{"formula": "amorphous Si3N4 with 4.3 NH2 and 4.3 NH per nm²", "case": "reaction N-H* + Ru(EtCp)(dmpd) → N-Ru(EtCp)* + Hdmpd (Ru(EtCp)(dmpd) = (2,4-dimethylpentadienyl)(ethylcyclopentadienyl)ruthenium) at a full inhibitor layer of acetic acid (bound by AcOH + NH2* → C2H3O2* + NH3; 4.3 per nm²), less one molecule per cell,, 1.16 nm² cell, gas at 10 Pa", "xc": "transition-state theory on rev-vdW-DF2//r2SCAN+rVV10", "remark": "not checked against measurements; from a constrained structure, not a true saddle; its edge-sharing tetrahedra may be unusually reactive; one patch of a glass that a learned potential made; the slab has a lower form; with estimated vibrations", "log10 of the net rate per site in s⁻¹, ignoring competing reactions (150 °C)": -28.9, "log10 of the net rate per site in s⁻¹, ignoring competing reactions (250 °C)": -23.6, "log10 of the net rate per site in s⁻¹, ignoring competing reactions (350 °C)": -19.9}
{"formula": "amorphous In-Ga-Zn-O (In:Ga:Zn = 2:2:1)", "case": "O atom (neighbours Ga at 1.87 Å (which has 4 O), In at 2.12 Å (5 O), In at 2.15 Å (5 O)), quenched sample no. 2, free of defects, convolved with a 1 eV broadening function, energies calibrated on the observed peak of ZnO", "xc": "r2SCAN with a full core hole", "remark": "not checked against measurements; a learned potential made the glass", "peak cross-section of the O K-edge absorption (1st of 4 peaks) [Mb]": 1.10, "peak cross-section of the O K-edge absorption (2nd of 4 peaks) [Mb]": 0.60, "peak cross-section of the O K-edge absorption (3rd of 4 peaks) [Mb]": 0.71, "peak cross-section of the O K-edge absorption (4th of 4 peaks) [Mb]": 0.43}
{"formula": "gaseous GaH3(NHMe2)", "case": "name: (dimethylamine)trihydridogallium", "xc": "r2SCAN-D4//ωB97X-D3(BJ)", "remark": "not checked against measurements; the ion is at best metastable; a dipole-bound anion wouldn't show in this basis", "adiabatic electron affinity (the anion is in loosely held pieces) [eV]": -0.35}
{"formula": "vacancy-compensated, anion-doped Pca2₁ HfO2 with N on 3.12% of anion sites and 1.56% of O sites empty", "case": "supercell of Hf32O61N2, σij = 0 for all components", "xc": "r2SCAN+rVV10", "remark": "not checked against measurements", "Hill bulk modulus [GPa]": 232, "Hill shear modulus [GPa]": 116}
{"formula": "Hf0.5Zr0.5O2 in the monoclinic P21/c structure, Al content 6.25% of cation sites, oxygen-vacancy content 1.56% compensating and 1.56% uncompensated, per oxygen site", "case": "fully relaxed, single Hf15Zr15Al2O62 SQS", "xc": "r2SCAN+rVV10", "mean Born effective charge of Al [e]": 3.29, "mean Born effective charge of Hf [e]": 5.18, "mean Born effective charge of Zr [e]": 5.06, "mean Born effective charge of O [e]": -2.58}
{"formula": "the Σ65 (740)[001] symmetric tilt grain boundary in diamond-cubic Si", "xc": "DFT (PBEsol)", "remark": "not checked against measurements", "grain boundary energy [J/m²]": 0.553}
{"formula": "reaction of adsorbed Ta(CH3)F4 with adsorbed H to form adsorbed TaF4 and adsorbed CH4 on the Al-terminated (110) facet of Al3Ta", "xc": "r2SCAN+rVV10//rev-vdW-DF2", "remark": "this method puts whole depositions too far uphill", "reaction energy (each species adsorbed separately) [eV]": -0.55}
{"formula": "the product complex of the gas-phase ligand exchange Ti(CH3CH(CH3)O)4 + AlH3 → TiH(CH3CH(CH3)O)3 + AlH2(CH3CH(CH3)O)", "case": "singlet", "xc": "ωB97X-D3(BJ)", "entropy at 298 K and 1 bar relative to the separated reactants [J/(mol K)]": -163.7, "O-Al distance (additional bond between the two reactants) [Å]": 1.83, "O-Al Mayer bond order (additional bond between the two reactants)": 0.64, "total Hirshfeld charge on the first reactant's atoms [e]": 0.16}